Simulation summary

DFT (PBE) run on ZnO, (110) film, about 10 Å thick, with Mg for the outermost Zn finished: VBM depth below vacuum = 5.2 eV
PBEsol+D3(BJ) run on In3GaSe3S (space group #156), with -1.6% equibiaxial strain parallel to (0001) in the ordered crystal's frame finished: calculated maximum gap around the Fermi energy = 0.685 eV, calculated highest occupied to lowest unoccupied eigenvalue gap = 0.685 eV
DFT (PBEsol) run on CoTa2O6 (space group #136), neutral O vacancy (site 1 of 2), supercell size: 36 atoms, reference: pure elements finished: ΔEf = 4.7 eV
DFT (PBE) run on (11-20)-oriented hcp Ir surface, thickness t = 8.3 Å finished: mean density of states in a window of roughly ±0.2 eV centred on EF = 1.191 states/eV per atom
PET-OMAD-S (machine-learned potential) run on Bi3SbSe3Te3 (space group Cm) finished: bulk modulus B0 = 30 GPa
DFT-LDA run on Mg3TeSe2 (space group #36) finished: enthalpy of formation = -1.1 eV/atom
DFT (PBE) run on (11-20)-oriented AlGaMgO4 surface (space group #160), thickness t = 4.8 Å finished: electron affinity χ = 3.7 eV
DFT-LDA run on Ga4Al4P3N5 (space group #121) (remark: doubtful) finished: mean density of states in a window of roughly ±0.4 eV centred on EF = 0.044 states/eV per atom